DFT results

- Sn4S3Se5 (Cm), -4.5% biaxial strain in the (010) plane, other dimensions held: LDA ΔE vs. the undeformed cell 38.56 meV per atom, average in-plane stress (tensile positive) -6.698 GPa
- RuTiSr$_2$O$_6$ (P4/mmm), ε$_{biax}$ = -1.2% in the (100) plane: PET-OMat-S (machine-learned potential) ΔE vs. the undeformed cell 3.672 meV per atom, average in-plane stress (tensile positive) -4.031 GPa
- Sn3GeTe3Se (R3m), -2% biaxial strain in the (0001) plane: r²SCAN ΔE vs. the undeformed cell 3.461 meV per atom, average in-plane stress (tensile positive) -0.850 GPa
- Mg4SeTe3 (P-4m2), -0.75% biaxial strain in the (100) plane: TPSS ΔE vs. the undeformed cell 0.679 meV per atom, average in-plane stress (tensile positive) -0.442 GPa
- Mo$_4$SrBa$_3$O$_{16}$ (P1), ε$_{biax}$ = -0.75% in the (010) plane: r²SCAN ΔE vs. the undeformed cell 0.614 meV per atom, average in-plane stress (tensile positive) -0.826 GPa
- NiBiO$_3$ (R3c), ε$_{biax}$ = +4.5% in the (11-20) plane: SevenNet-l3i5 (machine-learned potential) ΔE vs. the undeformed cell 24.95 meV per atom, average in-plane stress (tensile positive) 6.876 GPa
- Pb$_2$Pt$_3$TeS (R3m), uniaxially strained by -1.5% along [0001], zero transverse strain: GGA-PBE ΔE vs. the undeformed cell 1.856 meV per atom, uniaxial stress σ (positive in tension) -1.728 GPa
- Mg2TiSiO6 (R3), -0.8% biaxial strain in the (10-10) plane: rigid-ion Morse (force field) ΔE vs. the undeformed cell 1.309 meV per atom, average in-plane stress (tensile positive) -2.689 GPa
- Ni$_2$YB$_2$C (I4/mmm), uniaxially strained by -3% along [001], zero transverse strain: MACE-MPA-0 (machine-learned potential) ΔE vs. the undeformed cell 9.511 meV per atom, uniaxial stress σ (positive in tension) -9.678 GPa
- diamond (C), under biaxial strain of +3.6% in the (001) plane, other dimensions fixed: GGA-PBEsol (remark: doubtful) ΔE vs. the undeformed cell 46.36 meV per atom
- cubic SrSi$_2$, ε$_{biax}$ = +1.5% in the (001) plane: SevenNet-0 (machine-learned potential) ΔE vs. the undeformed cell -0.367 meV per atom, average in-plane stress (tensile positive) -0.177 GPa
- TiZrO$_4$ (Cmmm), ε$_{biax}$ = +1.2% in the (001) plane: PET-MAD-S 1.6 (machine-learned potential) ΔE vs. the undeformed cell 3.653 meV per atom, average in-plane stress (tensile positive) 4.146 GPa
- alpha-Cd$_3$TeO$_6$, ε$_{biax}$ = +1.5% in the (010) plane: GGA-PBEsol ΔE vs. the undeformed cell 2.995 meV per atom, average in-plane stress (tensile positive) 2.673 GPa
- AlCoNb (Amm2), uniaxially strained by -1% along [010]: PET-OMat-S (machine-learned potential) ΔE vs. the undeformed cell 1.234 meV per atom, uniaxial stress σ (positive in tension) -2.751 GPa
- ZnMg$_2$O$_3$ (P-3m1), ε$_{biax}$ = +2% in the (0001) plane: BLYP ΔE vs. the undeformed cell 5.805 meV per atom, average in-plane stress (tensile positive) 3.430 GPa
- SnTiS$_4$ (P3m1), ε$_{biax}$ = -1% in the (0001) plane: MACE-MPA-0+D3(BJ) (machine-learned potential) ΔE vs. the undeformed cell 2.280 meV per atom, average in-plane stress (tensile positive) -1.819 GPa
- W2Se3S, sheet, +3% uniaxial strain along a shortest lattice vector, other dimensions held: PET-OMat-S (machine-learned potential) ΔE vs. the undeformed cell 9.508 meV per atom, σ$_{2D}$ (uniaxial, tensile positive) 3.154 N/m
- Ni$_2$Fe$_3$ (C2/m), uniaxially strained by -2.25% along [001]: SevenNet-0 (machine-learned potential) ΔE vs. the undeformed cell 4.214 meV per atom, uniaxial stress σ (positive in tension) -5.466 GPa
- Zn$_2$MgO$_3$ (Cmc2$_1$), +3% [010]/[100] shear strain: MACE-MPA-0 (machine-learned potential) ΔE vs. the undeformed cell 1.413 meV per atom, shear stress τ 1.224 GPa
- HfZrSe10, sheet, +1% biaxial strain in its plane: vdW-DF-cx ΔE vs. the undeformed cell 2.070 meV per atom, mean in-plane 2D stress (positive = tensile) 0.815 N/m
- Ta$_2$HfC$_3$ (Immm), ε$_{biax}$ = -0.5% in the (001) plane: PET-OMAD-S (machine-learned potential) ΔE vs. the undeformed cell 0.968 meV per atom, average in-plane stress (tensile positive) -2.752 GPa
- Ni$_2$PdPtGe$_4$ (Pm), ε$_{biax}$ = -1% in the (001) plane: PET-OMat-S (machine-learned potential) ΔE vs. the undeformed cell 1.640 meV per atom, average in-plane stress (tensile positive) -1.726 GPa
- Na3As-type Li$_3$P, under biaxial strain of +1% in the (11-20) plane, other dimensions fixed: GGA-PBEsol ΔE vs. the undeformed cell 0.922 meV per atom, average in-plane stress (tensile positive) 1.021 GPa
- GeTe, ultrathin sheet, ε$_{biax}$ = +1.5% in plane: PET-MAD-S 1.6 (machine-learned potential) (remark: doubtful: it relaxed to a cell whose proportions differ from the given one's by over 8%) ΔE vs. the undeformed cell 2.761 meV per atom, mean in-plane 2D stress (positive = tensile) 0.593 N/m